Simulation summary

formula & system & functional & distance from the N solute to the nearest Mo atom [Å] & Bader charge on the N solute atom [e] & V_Voronoi of the N solute [Å3] \\
\hline
N at a Σ3(110) twist GB in bcc Mo & lowest-energy site, one solute atom per 0.84 nm² & r2SCAN & 2.02 & -1.55 & 9.2 \\